Relaxed structures from a DFT study of these cases:
- an O vacancy with added H near the interface of SiO2 on Si(001)
- an O vacancy near the interface of SiO2 on Si(001)

They can include metastable forms and reference structures, such as a clean host or a free molecule. Learned potentials proposed many of the starting structures, and made any amorphous part.

A periodic cell (H7O85Si166, charge +1), relaxed in r2SCAN:
258
Lattice="12.1738 0 0 0 12.1738 0 -0.3008 0.1299 29.8115" pbc="T T T"
O 5.972 6.07 0.086
Si 9.352 11.242 0.124
O 3.806 1.392 0.197
Si 2.454 8.951 0.411
Si 2.258 0.927 0.542
O 10.419 10.089 0.484
Si 4.482 5.559 0.633
Si 11.725 7.677 0.627
Si 7.109 10.564 0.637
Si 5.284 1.923 0.693
Si 11.909 3.91 0.731
Si 7.458 6.612 0.671
Si 9.562 3.288 0.89
O 9.873 0.316 0.995
Si 2.32 10.985 1.682
Si 3.518 7.343 1.824
Si 6.111 0.084 1.923
Si 7.205 8.585 1.932
Si 10.91 9.428 1.928
Si 1.117 2.438 1.95
Si 8.414 4.965 2.034
Si 12.101 5.87 1.978
Si 4.819 3.74 2.062
Si 9.661 1.397 2.212
Si 4.173 11.564 3.146
Si 5.327 8.009 3.241
Si 0.516 10.418 3.166
Si 2.921 3.145 3.314
Si 1.764 6.643 3.258
Si 9.042 9.092 3.332
Si 7.806 0.692 3.43
Si 11.58 1.784 3.446
Si 6.641 4.286 3.406
Si 10.249 5.558 3.385
Si 1.128 8.552 4.543
Si 3.549 1.225 4.561
Si 5.995 6.181 4.642
Si 4.755 9.807 4.627
Si 10.879 3.682 4.692
Si 2.366 4.922 4.722
Si 8.445 10.965 4.667
Si -0.047 12.114 4.721
Si 7.208 2.485 4.786
Si 9.654 7.345 4.762
Si 1.783 0.615 6.015
Si 5.336 1.838 6.019
Si 0.523 4.311 6.046
Si 4.204 5.533 6.039
Si 11.525 7.975 6.02
Si 2.934 9.16 5.971
Si 6.599 10.372 6.009
Si 10.264 11.56 6.045
Si 9.067 3.078 6.078
Si 7.803 6.738 6.061
Si 9.675 1.234 7.396
Si 1.148 2.46 7.367
Si 4.782 3.681 7.38
Si 8.434 4.908 7.415
Si -0.068 6.141 7.392
Si 3.571 7.359 7.378
Si 7.208 8.564 7.409
Si 10.883 9.761 7.418
Si 2.363 10.972 7.377
Si 5.992 12.198 7.377
Si 7.829 0.642 8.733
Si 11.501 1.862 8.742
Si 2.963 3.083 8.738
Si 1.758 6.734 8.749
Si 4.179 11.576 8.744
Si 6.605 4.276 8.759
Si 10.275 5.53 8.751
Si 5.392 7.944 8.768
Si 9.046 9.152 8.772
Si 0.537 10.401 8.754
Si -0.068 0.058 10.116
Si 3.571 1.249 10.086
Si 7.241 2.461 10.113
Si 10.907 3.699 10.104
Si 2.381 4.906 10.11
Si 5.992 6.099 10.132
Si 9.645 7.316 10.137
Si 1.133 8.561 10.093
Si 4.79 9.772 10.119
Si 8.44 11.003 10.104
Si 5.399 1.846 11.443
Si 1.758 0.662 11.477
Si 9.073 3.106 11.463
Si 0.578 4.283 11.47
Si 4.176 5.502 11.522
Si 7.82 6.69 11.507
Si 11.488 7.945 11.457
Si 2.956 9.146 11.452
Si 6.613 10.402 11.466
Si 10.266 11.632 11.458
Si 9.691 1.303 12.824
Si 4.816 3.639 12.843
Si -0.014 6.12 12.797
Si 7.195 8.558 12.794
Si 10.844 9.781 12.781
Si 2.341 10.972 12.781
Si 5.996 12.227 12.835
Si 1.202 2.484 12.883
Si 8.459 4.873 12.908
Si 3.547 7.356 12.862
Si 8.997 9.209 14.127
Si 0.511 10.343 14.11
Si 7.834 0.75 14.159
Si 11.519 1.9 14.205
Si 10.374 5.534 14.162
Si 5.387 7.989 14.182
Si 4.145 11.561 14.154
Si 3.064 3.005 14.283
Si 6.591 4.231 14.265
Si 1.748 6.708 14.254
Si 9.739 7.41 15.434
Si 8.373 11.077 15.449
Si 6.002 6.161 15.489
Si -0.088 12.169 15.453
Si 10.963 3.735 15.592
Si 2.525 4.889 15.585
Si 1.068 8.558 15.572
Si 4.779 9.791 15.577
Si 3.589 1.109 15.658
Si 7.158 2.402 15.735
Si 7.973 6.578 16.648
Si 10.281 11.444 16.739
Si 8.935 3.552 16.809
Si 6.448 10.94 16.799
Si 1.776 0.115 16.866
Si 0.711 4.329 16.916
Si 11.265 8.473 16.889
Si 2.837 9.363 16.854
Si 5.546 1.075 17.021
Si 4.321 5.57 17
O 8.358 5.06 17.153
O 10.734 9.96 17.276
O 2.325 10.828 17.378
O 0.47 5.798 17.592
H 4.804 4.354 17.727
H 10.032 0.143 17.919
O 7.867 7.609 17.917
O 1.036 3.362 18.204
O 3.078 8.425 18.2
O 6.905 10.159 18.195
O 1.277 0.77 18.283
O 9.359 3.065 18.331
O 11.38 7.852 18.405
Si 4.155 7.282 18.644
Si 11.798 6.367 18.834
Si 7.034 8.664 18.8
O 10.483 5.455 19.022
O 5.552 8.056 18.971
Si 1.566 2.126 19.096
Si 4.607 1.394 19.227
O 3.179 2.215 19.331
Si 9.694 4.14 19.486
O 4.364 12.055 19.829
O 3.778 6.631 20.103
O 5.629 2.172 20.247
O 8.323 4.656 20.178
O 0.532 6.386 20.162
O 7.828 8.778 20.21
O 0.718 2.082 20.492
O 10.577 3.41 20.594
H 2.154 11.021 20.567
O 7.948 1.172 21.006
O 6.099 5.687 20.978
Si 3.484 11.406 21.043
O 10.601 0.855 21.206
Si 11.463 2.237 21.233
Si 7.325 4.781 21.392
Si 4.666 6.35 21.423
H 2.165 8.527 21.368
O 8.96 10.936 21.354
Si 6.601 1.906 21.509
Si 8.13 9.57 21.578
Si 9.148 0.328 21.703
Si 0.605 6.934 21.67
O 4.192 10.081 21.66
O 11.403 7.757 21.945
O 1.911 7.833 21.98
O 7.006 3.388 22.11
O 3.351 0.338 22.22
O 5.096 7.695 22.202
O 3.934 5.245 22.337
O 6.722 9.826 22.316
H 8.17 6.67 22.454
O 9.011 8.58 22.535
O 8.164 5.699 22.625
Si 5.226 9.262 22.586
O 5.867 1.052 22.673
O 0.647 5.66 22.665
O 11.623 2.776 22.76
O 3.91 2.684 23.147
Si 4.332 1.131 23.225
Si 10.442 8.132 23.173
O 8.975 0.583 23.291
Si 3.817 4.22 23.584
Si 10.868 3.591 23.94
Si 9.311 5.358 23.972
O 10.047 6.789 24.022
Si 1.026 5.301 24.195
O 11.19 9.163 24.16
O 4.96 9.441 24.177
O 2.374 4.439 24.263
O 11.284 0.318 24.434
Si 9.81 0.948 24.617
O 4.229 0.463 24.697
O 4.994 4.52 24.661
O 9.984 2.551 24.801
O -0.165 4.363 24.801
O 1.163 6.673 25.011
O 1.676 12.011 24.956
O 4.776 7.06 25.11
O 8.357 5.116 25.23
Si 5.401 8.514 25.443
O 7.029 8.489 25.584
Si 0.195 12.187 25.588
Si 3.061 0.118 25.77
Si 4.907 5.628 25.846
Si 11.128 9.384 25.789
O 9.066 0.399 25.908
O 9.539 9.394 26.055
O 11.87 10.764 26.228
Si 1.105 7.392 26.462
O 2.233 8.548 26.494
O 0.287 1.329 26.565
O 11.836 8.14 26.56
Si 8.032 9.257 26.615
O 2.882 1.417 26.724
Si 7.725 5.072 26.739
O 3.632 5.266 26.742
O 6.259 5.741 26.711
O 3.283 11.02 26.732
O 7.421 10.745 26.805
O 4.791 8.985 26.865
O 7.444 3.55 27.166
Si 8.255 12.076 27.197
Si 3.3 9.493 27.261
Si 1.531 1.942 27.464
O 1.719 3.566 27.605
O 1.351 6.224 27.575
O 7.263 1.038 27.744
O 8.721 5.89 27.716
Si 2.446 5.022 27.81
O 8.143 8.465 28.012
Si 7.276 2.516 28.401
O 9.302 11.695 28.36
Si 8.729 7.151 28.786
O 3.008 9.385 28.844
O 1.254 1.218 28.883
H -0.17 4.281 29.131
O 5.882 2.613 29.229
H 6.031 10.481 29.197
O 8.557 2.811 29.33
O 3.147 5.176 29.259
O 10.262 7.428 29.3
O 0.662 8.458 29.801

A periodic cell (H7O85Si166, charge +1), relaxed in r2SCAN:
258
Lattice="12.1738 0 0 0 12.1738 0 -0.3008 0.1299 29.8115" pbc="T T T"
O 0.976 8.333 -0.003
O 5.989 6.084 0.088
Si 9.372 11.244 0.126
O 3.83 1.393 0.194
Si 2.469 8.955 0.409
Si 2.282 0.932 0.55
O 10.438 10.094 0.493
Si 4.502 5.573 0.638
Si 11.739 7.68 0.634
Si 7.128 10.568 0.635
Si 5.311 1.923 0.683
Si 11.928 3.911 0.736
Si 7.476 6.628 0.667
Si 9.581 3.293 0.889
O 9.888 0.323 0.992
Si 2.339 10.987 1.683
Si 3.535 7.351 1.829
Si 6.129 0.086 1.924
Si 7.221 8.592 1.937
Si 10.927 9.429 1.936
Si 1.137 2.44 1.957
Si 8.432 4.974 2.027
Si 12.118 5.872 1.983
Si 4.841 3.742 2.053
Si 9.677 1.401 2.212
Si 4.191 11.564 3.148
Si 5.343 8.014 3.246
Si 0.534 10.418 3.17
Si 2.944 3.146 3.313
Si 1.781 6.644 3.261
Si 9.057 9.092 3.338
Si 7.824 0.691 3.432
Si 11.597 1.783 3.448
Si 6.66 4.288 3.401
Si 10.264 5.557 3.387
Si 1.143 8.55 4.548
Si 3.564 1.224 4.562
Si 6.009 6.178 4.642
Si 4.77 9.808 4.633
Si 10.892 3.679 4.694
Si 2.384 4.92 4.723
Si 8.459 10.963 4.672
Si -0.032 12.112 4.726
Si 7.222 2.486 4.784
Si 9.668 7.341 4.765
Si 1.798 0.612 6.018
Si 5.351 1.835 6.021
Si 0.539 4.305 6.047
Si 4.219 5.53 6.041
Si 11.539 7.97 6.024
Si 2.948 9.157 5.976
Si 6.613 10.369 6.014
Si 9.08 3.072 6.08
Si 7.816 6.732 6.062
Si 10.278 11.556 6.051
Si 9.684 1.228 7.401
Si 1.16 2.454 7.371
Si 4.794 3.675 7.383
Si 8.444 4.901 7.418
Si -0.055 6.133 7.395
Si 3.584 7.354 7.382
Si 7.219 8.557 7.412
Si 10.895 9.754 7.423
Si 2.375 10.967 7.382
Si 6.004 12.194 7.38
Si 7.839 0.634 8.739
Si 11.511 1.853 8.746
Si 2.975 3.076 8.742
Si 4.191 11.569 8.749
Si 6.615 4.268 8.762
Si 10.286 5.519 8.753
Si 1.772 6.724 8.752
Si 5.404 7.937 8.773
Si 9.056 9.14 8.775
Si 0.549 10.392 8.76
Si -0.06 0.048 10.121
Si 3.581 1.241 10.091
Si 7.247 2.453 10.119
Si 10.914 3.688 10.109
Si 2.393 4.896 10.116
Si 6 6.089 10.136
Si 9.652 7.302 10.14
Si 1.144 8.549 10.098
Si 4.801 9.763 10.124
Si 8.446 10.99 10.107
Si 1.768 0.65 11.48
Si 5.406 1.837 11.454
Si 9.078 3.095 11.468
Si 0.586 4.272 11.472
Si 4.188 5.488 11.532
Si 7.827 6.676 11.511
Si 11.496 7.929 11.459
Si 2.968 9.131 11.455
Si 6.623 10.389 11.475
Si 10.271 11.615 11.459
Si 9.689 1.285 12.822
Si -0.009 6.104 12.803
Si 7.201 8.54 12.803
Si 10.845 9.761 12.781
Si 2.349 10.955 12.78
Si 6.005 12.217 12.842
Si 1.211 2.473 12.884
Si 4.825 3.626 12.862
Si 8.46 4.859 12.916
Si 3.557 7.341 12.87
Si 9.004 9.186 14.136
Si 0.515 10.321 14.103
Si 7.841 0.736 14.173
Si 11.522 1.878 14.191
Si 10.374 5.518 14.166
Si 5.397 7.964 14.195
Si 4.152 11.542 14.153
Si 3.062 3 14.296
Si 6.603 4.208 14.29
Si 1.752 6.697 14.257
Si -0.089 12.148 15.436
Si 6.005 6.136 15.514
Si 9.742 7.387 15.45
Si 8.375 11.055 15.452
Si 10.955 3.703 15.577
Si 2.518 4.887 15.604
Si 1.067 8.543 15.574
Si 4.785 9.773 15.579
Si 3.593 1.092 15.652
Si 7.176 2.378 15.771
Si 7.981 6.545 16.669
Si 10.286 11.431 16.732
Si 1.774 0.094 16.842
Si 2.839 9.35 16.848
Si 6.455 10.911 16.808
Si 8.966 3.522 16.856
Si 0.677 4.321 16.898
Si 11.269 8.46 16.902
Si 5.543 1.043 17.023
Si 4.317 5.552 17.027
O 8.376 5.029 17.178
O 10.743 9.953 17.276
O 2.325 10.815 17.368
O 0.355 5.764 17.587
H 4.789 4.33 17.749
H 10.043 0.141 17.906
O 7.874 7.58 17.93
O 1.01 3.354 18.184
O 3.077 8.413 18.192
O 6.919 10.13 18.198
O 1.251 0.754 18.253
O 9.446 3.071 18.38
O 11.38 7.856 18.425
Si 4.154 7.28 18.658
Si 7.047 8.636 18.817
Si 11.742 6.357 18.857
Si 1.557 2.112 19.044
O 5.553 8.044 18.968
O 10.396 5.508 19.114
Si 4.579 1.361 19.21
O 3.157 2.204 19.296
Si 9.639 4.167 19.554
O 4.303 12.039 19.825
O 3.743 6.692 20.141
O 5.591 2.151 20.212
O 8.229 4.538 20.205
O 0.51 6.324 20.16
O 7.837 8.743 20.223
O 0.686 2.07 20.446
H 2.104 11.016 20.594
O 10.573 3.489 20.704
O 6.087 5.733 20.945
O 10.552 0.86 21.147
O 7.948 1.348 21.063
Si 11.421 2.214 21.123
Si 3.435 11.401 21.059
H 2.438 7.952 21.156
O 8.791 11.034 21.16
Si 4.681 6.361 21.435
Si 6.528 1.983 21.511
Si 7.308 4.845 21.477
Si 8.112 9.611 21.549
Si 9.073 0.355 21.647
Si 0.558 6.915 21.657
O 4.181 10.111 21.687
O 11.369 7.739 21.934
O 1.833 7.87 21.9
O 6.797 3.455 22.133
O 3.3 0.356 22.222
O 5.027 7.713 22.237
O 3.928 5.248 22.332
O 6.704 9.822 22.299
O 5.828 1.052 22.643
O 8.149 5.635 22.615
O 9.121 8.882 22.567
Si 5.212 9.277 22.596
O 0.576 5.637 22.671
O 11.633 2.636 22.787
Si 4.304 1.135 23.217
O 3.868 2.686 23.171
Si 10.44 8.194 23.163
O 9.019 0.458 23.267
H 11.848 1.832 23.347
Si 3.807 4.233 23.585
Si 10.714 3.748 23.947
Si 9.153 5.513 23.868
O 9.986 6.885 24.026
Si 0.99 5.297 24.195
O 11.288 9.162 24.152
O 4.974 9.471 24.193
O 2.354 4.461 24.256
O 11.371 0.545 24.375
Si 9.792 0.968 24.574
O 4.234 0.465 24.694
O 9.849 2.589 24.662
O 4.971 4.533 24.672
O -0.184 4.299 24.77
O 1.681 12.075 24.947
O 1.088 6.657 25.032
O 4.785 7.084 25.117
O 8.373 5.156 25.231
Si 5.419 8.534 25.445
O 7.044 8.497 25.592
Si 0.211 12.267 25.583
Si 3.074 0.135 25.773
Si 4.91 5.651 25.846
Si 11.152 9.416 25.758
O 9.182 0.395 25.911
O 9.562 9.402 26.006
O 11.811 10.86 26.154
Si 1.106 7.41 26.469
O 2.274 8.527 26.465
O 0.302 1.385 26.58
O 11.878 8.227 26.596
Si 8.065 9.271 26.592
O 2.9 1.429 26.736
Si 7.737 5.105 26.726
O 3.628 5.308 26.744
O 6.259 5.75 26.716
O 3.256 11.022 26.72
O 7.471 10.771 26.768
O 4.814 9.016 26.87
O 7.474 3.579 27.164
Si 3.311 9.494 27.249
Si 8.312 12.086 27.184
Si 1.56 1.971 27.484
O 1.742 3.591 27.616
O 1.348 6.248 27.591
O 7.326 1.067 27.693
O 8.726 5.92 27.716
Si 2.455 5.056 27.82
O 8.191 8.506 28.005
Si 7.311 2.532 28.383
O 9.335 11.698 28.362
Si 8.746 7.179 28.781
O 3.005 9.384 28.83
O 1.274 1.232 28.891
H -0.15 4.281 29.137
O 5.914 2.591 29.213
H 6.056 10.484 29.192
O 8.586 2.816 29.325
O 3.16 5.201 29.266
O 10.279 7.435 29.306

A periodic cell (H7O85Si166, net moment 1 μB), relaxed in HSE06:
258
Lattice="12.1738 0 0 0 12.1738 0 -0.3008 0.1299 29.8115" pbc="T T T"
O 0.96 8.351 0.049
O 5.976 6.105 0.15
Si 9.378 11.298 0.124
O 3.82 1.397 0.264
Si 2.453 8.977 0.434
O 10.44 10.152 0.515
Si 2.269 0.942 0.583
Si 5.294 1.943 0.739
Si 4.483 5.584 0.661
Si 7.458 6.655 0.716
Si 11.72 7.707 0.672
Si 7.136 10.598 0.652
Si 11.909 3.934 0.783
O 9.866 0.366 1.017
Si 9.565 3.327 0.951
Si 2.328 11.001 1.718
Si 3.519 7.367 1.848
Si 10.911 9.468 1.949
Si 6.123 0.097 1.952
Si 1.12 2.453 1.985
Si 12.103 5.898 2.02
Si 7.206 8.626 1.966
Si 4.819 3.764 2.093
Si 8.416 5.006 2.077
Si 9.662 1.423 2.25
Si 0.523 10.431 3.195
Si 4.184 11.573 3.17
Si 2.924 3.159 3.341
Si 1.772 6.659 3.284
Si 5.327 8.031 3.263
Si 6.643 4.303 3.433
Si 10.255 5.577 3.421
Si 9.046 9.114 3.355
Si 7.811 0.702 3.461
Si 11.588 1.792 3.473
Si 3.553 1.233 4.577
Si 1.132 8.562 4.565
Si 10.881 3.69 4.71
Si 2.369 4.933 4.743
Si 5.995 6.197 4.658
Si 4.756 9.819 4.653
Si 8.448 10.975 4.693
Si -0.043 12.121 4.747
Si 7.208 2.497 4.805
Si 9.658 7.364 4.785
Si 1.79 0.618 6.03
Si 5.338 1.841 6.033
Si 11.531 7.981 6.037
Si 2.936 9.165 5.99
Si 6.602 10.375 6.027
Si 9.071 3.08 6.091
Si 0.526 4.313 6.06
Si 4.209 5.539 6.053
Si 7.805 6.746 6.072
Si 10.268 11.563 6.065
Si 9.674 1.235 7.407
Si 1.15 2.46 7.376
Si 4.782 3.682 7.388
Si 8.434 4.909 7.42
Si -0.068 6.141 7.4
Si 3.573 7.36 7.388
Si 7.21 8.565 7.42
Si 10.887 9.762 7.432
Si 2.364 10.973 7.39
Si 5.993 12.2 7.387
Si 7.83 0.637 8.738
Si 11.502 1.857 8.746
Si 2.965 3.077 8.742
Si 6.607 4.271 8.759
Si 10.277 5.52 8.751
Si 1.761 6.725 8.751
Si 5.395 7.937 8.773
Si 9.05 9.142 8.777
Si 0.54 10.396 8.763
Si 4.181 11.572 8.751
Si -0.068 0.052 10.117
Si 3.571 1.242 10.089
Si 7.238 2.455 10.112
Si 10.905 3.69 10.104
Si 2.381 4.895 10.109
Si 5.992 6.088 10.13
Si 9.643 7.299 10.134
Si 1.133 8.547 10.09
Si 4.791 9.762 10.116
Si 8.442 10.993 10.099
Si 5.4 1.836 11.442
Si 11.488 7.918 11.445
Si 2.959 9.126 11.439
Si 1.758 0.649 11.475
Si 9.07 3.092 11.457
Si 0.578 4.265 11.463
Si 4.178 5.484 11.515
Si 7.821 6.666 11.501
Si 6.618 10.386 11.454
Si 10.267 11.616 11.45
Si 9.686 1.285 12.809
Si 4.813 3.626 12.842
Si -0.02 6.094 12.789
Si 3.543 7.333 12.847
Si 7.194 8.536 12.774
Si 10.84 9.752 12.756
Si 2.34 10.947 12.759
Si 6.006 12.21 12.816
Si 1.201 2.47 12.878
Si 8.45 4.849 12.905
Si 7.837 0.73 14.147
Si 8.997 9.182 14.1
Si 0.51 10.297 14.077
Si 4.154 11.531 14.114
Si 11.512 1.877 14.185
Si 10.368 5.498 14.152
Si 1.747 6.678 14.234
Si 5.389 7.955 14.155
Si 3.06 2.994 14.279
Si 6.587 4.202 14.269
Si 9.725 7.38 15.404
Si 8.384 11.049 15.418
Si -0.09 12.127 15.396
Si 5.991 6.137 15.481
Si 1.062 8.518 15.548
Si 4.787 9.761 15.529
Si 3.607 1.074 15.608
Si 10.946 3.698 15.585
Si 2.511 4.876 15.589
Si 7.156 2.365 15.734
Si 7.965 6.553 16.635
Si 10.297 11.407 16.705
Si 8.925 3.521 16.829
Si 2.851 9.318 16.804
Si 6.456 10.899 16.754
Si 1.794 12.238 16.772
Si 0.686 4.298 16.906
Si 11.253 8.425 16.862
Si 5.545 1.011 16.989
Si 4.317 5.542 16.999
O 8.332 5.027 17.105
O 10.751 9.924 17.225
O 2.343 10.787 17.294
O 0.392 5.736 17.606
H 4.8 4.311 17.692
H 10.056 0.109 17.88
O 7.875 7.588 17.892
O 1.05 3.303 18.146
O 3.101 8.385 18.142
O 6.908 10.12 18.14
O 1.276 0.723 18.163
O 9.33 3.034 18.339
O 11.313 7.794 18.364
Si 4.173 7.265 18.641
Si 11.698 6.31 18.838
Si 7.054 8.643 18.787
O 5.567 8.037 18.93
Si 1.587 2.051 19.005
O 10.379 5.413 19.018
Si 4.596 1.294 19.196
O 3.196 2.154 19.209
Si 9.68 4.062 19.547
O 4.29 11.985 19.813
O 3.773 6.687 20.129
O 5.62 2.064 20.186
O 0.407 6.336 20.167
O 7.843 8.787 20.185
O 8.327 4.474 20.293
O 0.771 1.922 20.393
O 10.725 3.339 20.51
H 2.107 10.985 20.637
O 6.139 5.735 20.874
H 2.449 7.93 21.046
O 7.984 1.395 21.093
O 8.741 11.091 21.125
Si 3.44 11.381 21.083
O 10.587 0.818 21.163
Si 11.548 2.131 21.172
Si 4.74 6.342 21.407
Si 6.537 1.967 21.513
Si 7.324 4.824 21.483
Si 8.121 9.656 21.517
Si 0.556 6.978 21.636
Si 9.107 0.384 21.667
O 1.742 8.066 21.682
O 4.2 10.106 21.723
O 11.361 7.71 22.049
O 6.71 3.461 22.096
O 3.328 0.364 22.215
O 5.047 7.695 22.224
O 4.019 5.226 22.317
O 6.719 9.794 22.293
O 9.165 8.964 22.514
O 0.804 5.731 22.629
Si 5.235 9.254 22.606
O 5.834 1.046 22.653
O 11.859 2.587 22.688
O 8.1 5.597 22.651
H 10.23 4.508 22.918
Si 4.313 1.137 23.228
O 3.904 2.692 23.208
Si 10.404 8.23 23.221
O 9.004 0.456 23.282
Si 3.864 4.244 23.593
Si 11.004 3.549 23.694
Si 8.318 6.292 24.097
O 9.792 6.997 24.086
Si 1.055 5.325 24.162
O 11.258 9.177 24.225
O 5.01 9.436 24.205
O 2.436 4.519 24.274
O 11.259 0.347 24.51
O 9.977 2.618 24.539
Si 9.796 1.014 24.568
O 4.205 0.46 24.702
O -0.133 4.34 24.658
O 5.019 4.561 24.692
O 1.647 12.06 24.979
O 1.117 6.662 25.051
O 4.795 7.09 25.198
O 8.326 5.185 25.299
Si 5.419 8.548 25.499
Si 0.178 12.217 25.637
O 7.036 8.556 25.709
Si 3.038 0.138 25.778
Si 11.161 9.406 25.833
O 9.039 0.602 25.919
Si 4.906 5.642 25.893
O 9.572 9.438 26.112
O 11.89 10.79 26.289
Si 1.095 7.386 26.489
O 2.242 8.525 26.523
O 0.286 1.346 26.631
O 11.854 8.169 26.633
Si 8.073 9.335 26.682
O 3.228 11.034 26.742
O 2.883 1.428 26.753
Si 7.708 5.114 26.792
O 3.622 5.26 26.767
O 6.218 5.738 26.817
O 7.487 10.834 26.829
O 4.778 9.046 26.9
O 7.466 3.587 27.232
Si 8.298 12.18 27.205
Si 3.274 9.513 27.273
Si 1.541 1.952 27.501
O 1.352 6.227 27.613
O 1.726 3.572 27.669
O 7.278 1.08 27.824
Si 2.448 5.032 27.84
O 8.68 5.945 27.791
O 8.183 8.556 28.092
O 9.346 11.782 28.371
Si 7.285 2.562 28.458
Si 8.723 7.208 28.833
O 1.28 1.229 28.927
O 2.982 9.417 28.863
H -0.177 4.294 29.183
H 6.039 10.505 29.229
O 5.891 2.644 29.289
O 3.159 5.204 29.287
O 8.554 2.86 29.401
O 10.255 7.448 29.366
